When CoLa$_{2}$MgC (P4/mmm, tetragonal) is calculated with AM05, the near-Fermi-level density of states (DOS, window half-width ≈ 0.4 eV) is 0.699 states/eV per atom.
When the (110) surface of Ba2Ir3O8 (C2/m) (11.1 Å film) is calculated with SG4, the near-Fermi-level density of states (DOS, window half-width ≈ 0.2 eV) is 0.524 states/eV per atom.
When a Cd dopant on a Ga site (site 1 of 4) in Ga$_{6}$P$_{5}$Sb (Cm, monoclinic) (site fraction 1/18) is calculated with LDA (remark: doubtful: it includes the strain energy of another functional's geometry), the substitution energy E$_{sub}$ is 0.99 eV.
We ran HSE06 on Ga$_{2}$In$_{2}$N$_{3}$As (R3m, rhombohedral) and found that its near-Fermi-level density of states (DOS, window half-width ≈ 0.4 eV) is 0.054 states/eV per atom.
We ran HSE06 on a neutral native Pd interstitial in CdPdLa (P31m, trigonal) (vs. pure elements, 27 atoms/cell) (remark: doubtful: it includes the strain energy of another functional's geometry) and found that its defect formation enthalpy ΔH$_{f}$ is 0.51 eV.
When SnAu$_{9}$(010) surface (C2/m, monoclinic) (film 8.3 angstroms in thickness) is calculated with GAM, the vacuum work function is 4.66 eV.
We ran HISS on Mo$_{5}$S$_{3}$Se$_{7}$ (Cm, monoclinic) and found that its calculated widest band gap in the vicinity of the Fermi level is 1.454 eV and its calculated HOMO-LUMO energy gap ΔE$_{HL}$ is 1.454 eV.
We ran WC on YHfP2 (R-3m) and found that its near-Fermi-level density of states (DOS, window half-width ≈ 0.2 eV) is 0.357 states/eV per atom and its mean Fermi velocity ⟨v$_{F}$⟩ is 6.773 10⁵ m/s.
When CrAgSrTe$_{3}$(010) surface (P2$_{1}$/m, monoclinic) (film 8.4 angstroms in thickness) is calculated with LDA, the vacuum work function is 4.51 eV.
When the (010) surface of Nb2VSe4 (C2/m) (8.6 Å film) is calculated with r2SCAN (remark: not the ground state), the average nearest-neighbor distance is 2.532 Å, the film thickness t from the outermost nuclear positions is 7.728 Å and the minimum atomic pair distance r$_{min}$ is 2.473 Å.
We ran r²SCAN+SOC on an In dopant on an Al site in AlPd$_{3}$Sc$_{2}$ (P$\bar{3}$m1, trigonal) (site fraction 1/8) (remark: doubtful: it includes the strain energy of another functional's geometry) and found that its substitution energy E$_{sub}$ is 0.27 eV.
When Pt$_{6}$MnMg$_{5}$ (Immm, orthorhombic) is calculated with PBEsol, the polycrystalline longitudinal sound velocity is 4.369 km s⁻¹, the polycrystalline transverse sound velocity is 2.340 km s⁻¹ and the elastic-constant Debye temperature T$_{D}$ is 314.4 K.
We ran HSE12s on InAu$_{4}$Ca$_{5}$(110) surface (P4/mmm, tetragonal) (film 10.1 angstroms in thickness) and found that its calculated E$_{gap}$ is 0.00 eV.
We ran PET-OMat-S (machine-learned potential) on VTaB$_{4}$(11$\bar{2}$0) surface (P6/mmm, hexagonal) (film 6.1 angstroms in thickness) and found that its E$_{surf}$ is 2.88 J/m^2.
When Ag3TeSe3F (R3m) is calculated with M06-HF, the calculated E$_{gap}$ is 6.52 eV.
We ran r2SCAN on a Ga dopant on a Ge site (5-fold site) in ZrNi$_{2}$Ge$_{2}$ (P4/nmm, tetragonal) (site fraction 1/16) and found that its unit-cell edge length a is 3.841 Å, its unit cell dimension c is 9.900 Å, its ⟨d⟩ from the doped site to its 5 NNs is 2.345 Å and its atomic volume change ΔΩ/Ω$_{0}$ is 0.113 %.
We ran PBEsol on Pd$_{2}$P(111) surface (Fm$\bar{3}$m, cubic) (film 9.8 angstroms in thickness) and found that its near-Fermi-level density of states (DOS, window half-width ≈ 0.2 eV) is 0.583 states/eV per atom.
We ran r²SCAN+rVV10 on the (11-20) surface of Ag6Cu (R-3) (3.7 Å film) and found that its vacuum work function is 4.40 eV.
When VHf$_{2}$CN$_{2}$(11$\bar{2}$0) surface (P3m1, trigonal) (film 4.7 angstroms in thickness) is calculated with HSE06, the near-Fermi-level density of states (DOS, window half-width ≈ 0.2 eV) is 0.298 states/eV per atom.
We ran LDA on AuO(001) surface (C2/c, monoclinic) (film 10.2 angstroms in thickness) and found that its vacuum work function is 6.19 eV.
When a neutral Zn vacancy (next to 2 Pd and 10 Zn) in Zn$_{5}$Pd (P$\bar{6}$2m, hexagonal) (cell size N$_{atoms}$ = 36) is calculated with HISS, the near-Fermi-level density of states (DOS, window half-width ≈ 0.4 eV) is 0.224 states/eV per atom.
When the (11-20) surface of LaRhCuZn (R3m) (6.4 Å film) is calculated with r2SCAN, the vacuum work function is 3.50 eV.
We ran r2SCAN on Zn$_{3}$BeS$_{2}$Se$_{2}$(11$\bar{2}$0) surface (R3m, rhombohedral) (film 5.7 angstroms in thickness) and found that its ionization energy is 6.22 eV.
When ZnAuZr$_{2}$ (Fmmm, orthorhombic) is calculated with PBEsol, the calculated E$_{gap}$ is 0.00 eV.
When a substitutional Rh impurity (11-fold site) in omega-titanium (site fraction 1/36) is calculated with PBEsol, the near-Fermi-level density of states (DOS, window half-width ≈ 0.4 eV) is 1.204 states/eV per atom.
We ran r²SCAN+SOC on Mg2Zr2Ti (I4/mmm) and found that its near-Fermi-level density of states (DOS, window half-width ≈ 0.4 eV) is 0.689 states/eV per atom.
We ran PBEsol on a neutral Al vacancy in Al$_{2}$SrAs$_{2}$ (R$\bar{3}$m, rhombohedral) (vs. pure elements, 35 atoms/cell) and found that its defect formation enthalpy ΔH$_{f}$ is 2.20 eV.
We ran PBEsol on neutral antisite Cu on the Zn sublattice (site 3 of 3) in Zn$_{4}$Cu$_{3}$La$_{2}$Mg (P$\bar{4}$m2, tetragonal) (cell size N$_{atoms}$ = 30) and found that its near-Fermi-level density of states (DOS, window half-width ≈ 0.4 eV) is 0.685 states/eV per atom.
We ran PBEsol+DMFT on Pt$_{6}$RhCo$_{3}$La$_{2}$ (C2/m, monoclinic) (remark: not the ground state) and found that its long-time d-shell moment in the paramagnet (maximum over sites) is 1.348 μ_B, its largest instantaneous d-shell magnetic moment is 1.805 μ_B and its quasiparticle mass enhancement 1/Z is 2.816.
We ran HISS+SOC on Bi$_{2}$Co$_{2}$TaSc (Pmn2$_{1}$, orthorhombic) and found that its calculated lowest direct band-gap energy E$_{dir}$ is 1.031 eV.
We ran AM05 on GaNi$_{2}$Y(11$\bar{2}$0) surface (R$\bar{3}$m, rhombohedral) (film 12.3 angstroms in thickness) and found that its vacuum work function is 3.73 eV.
When a Sb dopant on a S site (next to 1 Bi and 2 In) in InBi$_{2}$S$_{4}$I (C2/m, monoclinic) (site fraction 1/24) is calculated with DD-PBE0, the calculated widest band gap in the vicinity of the Fermi level is 0.710 eV, the calculated HOMO-LUMO energy gap ΔE$_{HL}$ is 0.626 eV, the net magnetic moment of the simulation cell (spin only) is 1 μ_B and the maximum site-projected spin moment is 0.200 μ_B.